First-principles data

rhombohedral LiLa₂FeO₆ (R-3), point defect Cd_Li, 1 in 4 | r2SCAN+rVV10 (remark: not the ground state) | net magnetic moment of the simulation cell (spin only): 11 Bohr magnetons | largest atomic spin magnetic moment: 2.321 Bohr magnetons
ilmenite-type MgGeO3 (R-3), Co substituting for Mg, 1 in 8 | r2SCAN meta-GGA | net magnetic moment of the simulation cell (spin only): 3 Bohr magnetons | largest atomic spin magnetic moment: 2.608 Bohr magnetons